Calculated properties

Boltzmann transport at a constant relaxation time (r2SCAN's bands fitted to HSE06's, with spin-orbit coupling) run on tetradymite (Bi2Te2S) [R-3m, rhombohedral], temperature: 600, bands: hse06, doping: 20 finished: thermopower at 600 K for hole doping of 10²⁰ cm⁻³ within the constant scattering time approximation = 189 μV K⁻¹, transport effective mass of holes for p = 10²⁰ cm⁻³ at 600 K = 0.47 m_0, complexity factor (p-type, 10²⁰ carriers/cm³, 600 K) = 2.9, p-type power factor maximised over carrier concentration at 600 K for a 10 fs scattering time = 26.6 μW/(cm K²), (S²σ)_max for hole doping along the highest-PF axis (CRTA, τ = 10 fs, T = 600 K) = 30.5 μW/(cm K²), ratio of the maximum p-type power factor along the best axis to the worst-axis power factor at the same carrier concentration and 600 K = 1.6
Boltzmann transport at a constant relaxation time (r2SCAN's bands fitted to HSE06's, with spin-orbit coupling) run on CuZn2AlTe4 [I-42m, tetragonal], temperature: 600, bands: hse06, doping: 20 finished: thermopower at 600 K for hole doping of 10²⁰ cm⁻³ within the constant scattering time approximation = 176 μV K⁻¹, transport effective mass of holes for p = 10²⁰ cm⁻³ at 600 K = 0.55 m_0, complexity factor (p-type, 10²⁰ carriers/cm³, 600 K) = 1.9, p-type power factor maximised over carrier concentration at 600 K for a 10 fs scattering time = 17.1 μW/(cm K²), (S²σ)_max for hole doping along the highest-PF axis (CRTA, τ = 10 fs, T = 600 K) = 17.2 μW/(cm K²), ratio of the maximum p-type power factor along the best axis to the worst-axis power factor at the same carrier concentration and 600 K = 1.0